Simulation summary

DFT-PBEsol predicts that the (001) surface of rock-salt ScSe (space group Fm-3m) (5.4 Å film) has an average nearest-neighbour interatomic distance of 2.683 angstrom, a slab thickness between the outermost nuclei of 3.287 angstrom and a shortest nearest-neighbor distance of 2.683 angstrom. DFT-PBEsol gives the (110) surface of rutile SnO2 (space group P42/mnm) (6.7 Å film) an average nearest-neighbour interatomic distance of 2.015 angstrom, a slab thickness between the outermost nuclei of 6.395 angstrom and a shortest nearest-neighbor distance of 1.984 angstrom. DFT-PBEsol predicts that Pt2Mo-type VNi₂(100) (space group Immm, orthorhombic) (film thickness 3.7 Å) has an average nearest-neighbour interatomic distance of 2.348 angstrom, a slab thickness between the outermost nuclei of 2.362 angstrom and a shortest nearest-neighbor distance of 2.196 angstrom. DFT-PBE predicts that the (001) surface of B20 CoSi (space group P213) (6.6 Å film) has an average nearest-neighbour interatomic distance of 2.311 angstrom, a slab thickness between the outermost nuclei of 5.140 angstrom and a shortest nearest-neighbor distance of 2.291 angstrom. DFT-PBEsol gives the (11-20) surface of MnZnSe2 (space group P3m1) (6.1 Å film) an average nearest-neighbour interatomic distance of 2.416 angstrom, a slab thickness between the outermost nuclei of 4.392 angstrom and a shortest nearest-neighbor distance of 2.366 angstrom. DFT-PBEsol predicts that a (001) thin film of Nb (about 10 Å thick, with tantalum in place of the outermost niobium) has an average nearest-neighbour interatomic distance of 2.756 angstrom, an out-of-plane distance between the outermost atoms of 7.832 angstrom and a separation between a replacement atom and the closest atom in the rest of the thin film of 2.726 angstrom. DFT-PBE gives C54 TiSi₂(100) (space group Fddd, orthorhombic) (film thickness 7.2 Å) an average nearest-neighbour interatomic distance of 2.461 angstrom, a slab thickness between the outermost nuclei of 5.928 angstrom and a shortest nearest-neighbor distance of 2.397 angstrom. DFT-PBEsol gives fcc Pd(110) (film thickness 5.5 Å) an average nearest-neighbour interatomic distance of 2.680 angstrom, a slab thickness between the outermost nuclei of 3.961 angstrom and a shortest nearest-neighbor distance of 2.680 angstrom. DFT-PBEsol predicts that V₂HfTa₂C₅(010) (space group Immm, orthorhombic) (film thickness 6.6 Å) has an average nearest-neighbour interatomic distance of 2.097 angstrom, a slab thickness between the outermost nuclei of 4.575 angstrom and a shortest nearest-neighbor distance of 1.937 angstrom. DFT-PBE gives the (110) surface of BN (space group F-43m) (7.7 Å film) an average nearest-neighbour interatomic distance of 1.516 angstrom, a slab thickness between the outermost nuclei of 6.400 angstrom and a shortest nearest-neighbor distance of 1.460 angstrom. PBE+D3(BJ) predicts that an isolated sheet of ordered GaSb₀.₅As₀.₅ (space group P4mm, tetragonal) (2L) has an average nearest-neighbour interatomic distance of 2.656 angstrom, an out-of-plane distance between the outermost atoms of 8.157 angstrom and a mean interlayer d-spacing of 4.835 angstrom. DFT-PBEsol predicts that a (110) thin film of GaN (about 10 Å thick, with scandium in place of the outermost gallium) has an average nearest-neighbour interatomic distance of 1.951 angstrom, an out-of-plane distance between the outermost atoms of 8.206 angstrom and a separation between a replacement atom and the closest atom in the rest of the thin film of 1.981 angstrom. DFT (LDA) predicts that zincblende AlP(110) (film thickness 3.8 Å) has an average nearest-neighbour interatomic distance of 2.276 angstrom, a slab thickness between the outermost nuclei of 2.281 angstrom and a shortest nearest-neighbor distance of 2.276 angstrom. DFT-PBEsol predicts that YPtGa₃(100) (space group I4̄m2, tetragonal) (film thickness 4.1 Å) has an average nearest-neighbour interatomic distance of 2.640 angstrom, a slab thickness between the outermost nuclei of 3.073 angstrom and a shortest nearest-neighbor distance of 2.499 angstrom. DFT-PBEsol predicts that rocksalt ScP(001) (space group Fm3̄m, cubic) (film thickness 10.5 Å) has an average nearest-neighbour interatomic distance of 2.591 angstrom, a slab thickness between the outermost nuclei of 8.045 angstrom and a shortest nearest-neighbor distance of 2.553 angstrom. DFT-PBEsol predicts that the (001) surface of B20 RhGe (space group P213) (4.8 Å film) has an average nearest-neighbour interatomic distance of 2.462 angstrom, a slab thickness between the outermost nuclei of 3.049 angstrom and a shortest nearest-neighbor distance of 2.459 angstrom. DFT-PBE predicts that the (10-10) surface of LaY (space group P63/mmc) (12.7 Å film) has an average nearest-neighbour interatomic distance of 3.539 angstrom, a slab thickness between the outermost nuclei of 11.45 angstrom and a shortest nearest-neighbor distance of 3.525 angstrom. DFT-PBEsol predicts that CrSnO₄(100) (space group Cmmm, orthorhombic) (film thickness 13.0 Å) has an average nearest-neighbour interatomic distance of 1.900 angstrom, a slab thickness between the outermost nuclei of 12.66 angstrom and a shortest nearest-neighbor distance of 1.790 angstrom. DFT (r2SCAN) gives Sn₂GeSeTe₂(112̄0) (space group P3m1, trigonal) (film thickness 4.3 Å) an average nearest-neighbour interatomic distance of 2.763 angstrom, a slab thickness between the outermost nuclei of 2.039 angstrom and a shortest nearest-neighbor distance of 2.574 angstrom. PBE+D3(BJ) gives an isolated sheet of ordered Sn₀.₅Ge₀.₅Se₂ (space group C2/m, monoclinic) (3L) an average nearest-neighbour interatomic distance of 2.612 angstrom, an out-of-plane distance between the outermost atoms of 15.04 angstrom and a mean interlayer d-spacing of 5.951 angstrom. DFT-PBE gives HgTe(101̄0) (space group P3₂21, trigonal) (film thickness 13.7 Å) an average nearest-neighbour interatomic distance of 2.748 angstrom, a slab thickness between the outermost nuclei of 13.33 angstrom and a shortest nearest-neighbor distance of 2.688 angstrom. DFT-PBEsol predicts that CoNi₂Al₃(101̄0) (space group P3̄m1, trigonal) (film thickness 7.0 Å) has an average nearest-neighbour interatomic distance of 2.372 angstrom, a slab thickness between the outermost nuclei of 5.723 angstrom and a shortest nearest-neighbor distance of 2.309 angstrom. DFT-PBEsol gives VTiO₄(010) (space group Cmmm, orthorhombic) (film thickness 9.8 Å) an average nearest-neighbour interatomic distance of 1.875 angstrom, a slab thickness between the outermost nuclei of 8.871 angstrom and a shortest nearest-neighbor distance of 1.782 angstrom. DFT (r2SCAN) predicts that the (11-20) surface of In2Ga3As4Sb (space group R3m) (6.3 Å film) has an average nearest-neighbour interatomic distance of 2.500 angstrom, a slab thickness between the outermost nuclei of 4.937 angstrom and a shortest nearest-neighbor distance of 2.418 angstrom.